1. Rh (space group #225), randomly placed Pd atoms on Rh sites, defect-to-lattice-site ratio 25.0:100: DFT (PBEsol) shortest distance from Pd to the nearest Pd 2.67 Å, shortest distance from Pd to the nearest Rh 2.63 Å, shortest distance from Rh to the nearest Rh 2.61 Å